With DFT (r2SCAN), we obtain for CoO₉Sb₂Sr₃ in Immm a highest spin magnetic moment among all atomic sites of 2.630 μ_B.
With MACE-MPA-0+D3(BJ) (machine-learned potential), we obtain for SeI2 in P42/mnm a bulk modulus B0 of 13 GPa.
With DFT-PBE, we obtain for Ba₂O₆SnZr in P4/mmm a GH of 90.53 GPa, a modulus of elasticity (Hill average) of 224.1 GPa, an elastic modulus C11 of 267.6 GPa, an elastic modulus C12 of 77.79 GPa and an elastic modulus C13 of 79.62 GPa.
Calculations on ordered Sn₀.₂Ge₀.₄Si₀.₄ in Cm ((100) biaxial strain, ε = -2%) with MACE-MPA-0 (machine-learned potential) yield a strain energy per atom of 7.648 meV atom⁻¹ and an average in-plane normal stress (+ tensile, − compressive) of -2.575 GPa.
With r²SCAN+rVV10, we obtain for InB7N8 in Pmm2 a N(E) within ~0.4 eV of EF of 0.037 states/eV per atom.
With DFT-PBE, we obtain for cubic potassium cadmium fluoride in Pm3̄m an average electron effective mass of 0.45 m0.
With DFT-PBE, we obtain for willemite-II silicon nitride a heat of formation of -0.91 eV per atom. In experiments on Si3N4 (β, P63), the formation enthalpy is -852 kJ/mol, or -1.261 eV/atom.
Calculations on LaBiAl2O6 in P42/mcm with DFT (LDA) yield an energy relative to the ordered I4̄2m structure of 2.359 meV atom⁻¹.
Calculations on O₂PbSeZr in P4/mmm (under an applied pressure of 7.5 GPa) with MACE-MPA-0 (machine-learned potential) yield a softest optical mode frequency at q = 0 (negative if unstable) of -177.7 1/cm.
With rVV10, we obtain for orthorhombic palladium disulfide a bulk modulus B0 of 48 GPa.
Calculations on BiLi₂O₆P in R3 with MACE-MPA-0 (machine-learned potential) yield a softest optical mode frequency at q = 0 (negative if unstable) of 107.8 1/cm.
Calculations on C₂SiW in P3m1 with PET-MAD-S 1.6 (machine-learned potential) yield a mean atomic volume of 11.4 Å³/atom.